First-principles data

With r2SCAN+rVV10, we obtain for the reaction Si-O + HCl → Si-Cl + H-O of one molecule with one Si-O bond in glassy SiO_x at x = 1.75 (Si$_{40}$O$_{70}$ structural model) (at one 1.63 Å bond picked as typical, with the attacked Si bonded to 4 O, and the leaving O to 2 Si at an angle of 137° to the bond, with the molecule beside it, before it reacts) (remark: the glass is a bond-switching model) a distance of the departing oxygen atom from the attacked silicon atom of 1.63 Å, a Si–Cl distance (attacked atom to the molecule's Cl) of 4.03 Å, a r(Cl_mol···H_transferred) of 1.29 Å and an O···H distance (leaving atom to transferred atom) of 3.15 Å.
With LDA, we obtain for a 6-layer stack of BN in Ab Bc Ca Bc Ca Bc stacking (sites lettered from the bottom, anions in capitals) (remark: not checked against measurements) a V_2 − V_1 (mean electrostatic potential at each layer's atoms, layers numbered from the bottom) of 163.4 mV, a V_3 − V_2 (mean electrostatic potential at each layer's atoms, layers numbered from the bottom) of 141.8 mV, a V_4 − V_3 (mean electrostatic potential at each layer's atoms, layers numbered from the bottom) of -136.7 mV, a V_5 − V_4 (mean electrostatic potential at each layer's atoms, layers numbered from the bottom) of 136.5 mV and a V_6 − V_5 (mean electrostatic potential at each layer's atoms, layers numbered from the bottom) of -157.2 mV.
With r2SCAN+rVV10, we obtain for the Sb adatom on single-layer 1T-ZrS$_2$ (remark: not checked against measurements) an atomic adsorption energy with respect to the isolated atom (negative means binding) of -0.804 eV.
With r2SCAN+rVV10 on r2SCAN geometries, we obtain for an interstitial Ir atom in organosilicate glass (SiCOH) with CH3:Si = 1:1 (charge +1, mean over cells) (remark: not checked against measurements; the glass is a bond-switching model; a saddle is unconfirmed; a lower path may be missing) a migration barrier over 10 Å from the lowest-energy site of 2.64 eV.
Calculations on an O atom (bonded to 3 Ga; 3.63 Å from the defect) at an O vacancy (charge 0; the missing O was bonded to 3 Ga; nearest metals Ga at 1.4 Å, Ga at 1.6 Å, Ga at 2.3 Å, Ga at 3.1 Å and Ga at 3.6 Å) in Ga$_2$O$_3$ in the amorphous phase with HSE06 on r2SCAN geometries (remark: such values missed their lab check; a learned potential made the glass) yield a ¹⁷O QCC (C_Q) of 4.89 MHz.
Calculations on the band of the antisymmetric C-H stretch of CH2 bonded to Al and C (mixed with the antisymmetric C-H stretch of CH3 bonded to C; one mode per cell) at the reacting site after the step O-H* + AlEt3 → O-AlEt2* + C2H6 on ($\bar{1}$11) facet of monoclinic HfO$_2$ hydroxylated to 2.3 terminal and 2.3 bridging OH sites per nm² (1.3 nm² cell) with PBEsol (remark: the product may have lower forms) yield an avg. bond length (stretching bonds) of 1.108 Å.
Calculations on an ordered monolayer of the amine C12H27N (R-NH2 → RNH2*, R = dodecyl) on unfunctionalized MgO(100) with rev-vdW-DF2 (remark: this kind of calculation missed its lab check) yield a packing density with the lowest energy per molecule among 3.25, 3.79 and 4.55 of 4.55 molecules/nm².
Calculations on vacancy-mediated Si diffusion in platinum dialuminide (space group No. 225) (on Al's site, paired with a vacancy of Al, rich limits set by the pure elements or spontaneous vacancies, ignoring other compounds) with optB86b-vdW on r2SCAN geometries (remark: the same calculation in r2SCAN missed its lab check; diffusion in real samples may be far faster) yield a Pt-rich activation energy for diffusion via equilibrium vacancies of 2.23 eV and an Al-rich activation energy for diffusion via equilibrium vacancies of 3.56 eV.
Calculations on the H$_{\mathrm{i}}$–Si$_{\mathrm{Al}}$ center in α-alumina (net spin 1 μB at charge -1 and 0 μB at charge -2, in a metastable form at charge -1) with DD-r2SCAN (remark: it has rearranged away from the named sites) yield an E(-/2-) - E$_{VBM}$ of 7.73 eV and an E$_{CBM}$ - E(-/2-) of 2.42 eV.
Calculations on the reaction Si-H* + AlMe2Cl → Si-Me* + AlHMeCl (ligand's swap with surface hydrogen) on Si(100)-2×1 fully terminated by H–Si–Si–H dimers (1.18 nm² cell) with HSE06-D3(BJ)//r2SCAN+rVV10 (remark: its k-points omit Γ, so the gap may be too wide) yield a calculated thin-slab E$_g$ including surface states prior to reaction of 2.12 eV, an E$_{HOMO}$ (slab, vs. vacuum, before reaction) of -5.50 eV, a vacuum-aligned lowest empty level of the slab before the surface reaction of -3.38 eV, a calculated thin-slab E$_g$ at the TS including surface states of 2.08 eV, a calculated HOMO–LUMO gap of the thin slab after reaction (including surface states, any gaseous by-product removed) of 2.11 eV and a position of the slab's highest filled level on the vacuum scale following the reaction and release of any volatile product of -5.33 eV.
Calculations on the reaction Ga-O-H* + ZnEt2 → Ga-O-ZnEt* + C2H6 (next cycle's ligand exchange; following O-H* + GaMe3 → O-GaMe2* + CH4 and then O-GaMe2* + H2O → O-GaMe(OH)* + CH4 and then O-GaMe(OH)* + H2O → O-Ga(OH)2* + CH4; the grafted Ga is bonded to one O and one OH of the surface) on (101)-oriented alpha-cristobalite SiO$_2$ with a silanol number of 4.9 OH/nm2 (all single silanols) (1.63 nm² cell) with r2SCAN+rVV10 (remark: the starting surface has a lower form) yield a saddle-point distance R(H···C) of the bond formed in the reaction of 1.45 Å, a saddle-point distance R(Zn···O) of the bond formed in the reaction of 2.04 Å, a TS bond length of the scissile O-H bond of 1.24 Å, a TS bond length of the scissile Zn-C bond of 2.15 Å and a lower bound on the imaginary barrier frequency ω‡ of 1297 cm⁻¹.
With HSE06, we obtain for near-interface O interstitial in the o-Hf$_{0.5}$Zr$_{0.5}$O$_2$(100)/a-SiO$_2$ stack (3.0 Å into the orthorhombic Hf0.5Zr0.5O2 from interface 2, bonded to 1 Hf + 2 Zr at charge +1, bonded to 1 Hf + 2 Zr at charge -2) (remark: one site in one model; the defect moves or rebonds away from this site; its depth differs with its charge) a M$_{tot}$ (spin) for charge state -2 of 0.00 μ_B, a closest-neighbor bond length of the O atom, to Zr, charge state -2 of 1.990 Å and an intrinsic atomic orbital (IAO) partial charge of O in charge state -2 of -0.78 e.
Calculations on a F$_{\mathrm{i}}$ center in cubic diamond (carbon) (charge -1, no free-carrier scattering, 1e20 defects/cm³, 300 K, relaxation-time approximation) with r2SCAN + T-matrix and Boltzmann transport (remark: this method missed its lab check on dopants that give free carriers; may not be converged in the phonon mesh; rough, as an atom is too loosely held to be harmonic) yield a cut-off frequency below which phonon modes account for 50% of the lattice heat conduction of 9.7 THz and a phonon mean-free-path threshold below which 50% of heat conduction occurs of 570 nm.
Calculations on a vanadium-on-Si substitution in sinoite (disilicon dinitride oxide) (charge -1, spin 1, about C1 symmetry, nucleus: Si with 1 O at 1.63 Å and 3 N at 1.67 to 1.74 Å, 3.0 Å from the atom with the most spin) with r2SCAN on HSE06 geometries yield a net unpaired spin inside the atomic Voronoi polyhedron of 0.009 electrons.
Calculations on an In atom (bonded to 6 O; 3.31 Å from the defect) at interstitial H (charge +1; as a hydroxyl; nearest metals Ga at 2.5 Å, In at 2.6 Å, In at 2.8 Å, In at 3.1 Å and In at 3.3 Å) in amorphous multicomponent oxide with In, Ga and Zn cations in a mole ratio of 3:2:1 with r2SCAN (remark: not checked against measurements; a learned potential made the glass; without the cell's charged background, about 0.2 eV higher per unit of positive charge; with the core hole its sign may differ) yield an In 1s binding energy shift without final-state effects, relative to the In average in the defect-free film of 0.65 eV and an initial-state ΔBE(In 1s) vs. the same atom without the defect of 0.06 eV.
Calculations on an intact Si–N bond near the interface between Si$_3$N$_4$ and Si(001) (1.8 Å into the amorphous Si3N4 from interface 1, total charge 0, reaction: among the atoms of Si-N + H2, a step that breaks H-H and forms Si-H, Si-H and N-H) with HISS + transition-state theory with a kT/h prefactor (remark: one path at one site in one model; a more direct path may be much lower; not checked against measurements) yield a log10(k$_{forward}$ [s⁻¹]), ZPE included, at 125 °C of -8.8, a log10(k$_{forward}$ [s⁻¹]), ZPE included, at 400 °C of 0.3, a log10 of the backward rate constant in s⁻¹, including ZPE correction, at 125 °C of 7.0 and a log10 of the backward rate constant in s⁻¹, including ZPE correction, at 400 °C of 9.7.